DFT results

- Hf4CN2 (I4/mmm): DFT-PBE volume 13.6 Å³/atom
- Cd2Hg2Se3Te (Pm): DFT-r2SCAN (remark: doubtful: it includes the strain energy of another functional's geometry) energy of formation -0.45 eV/atom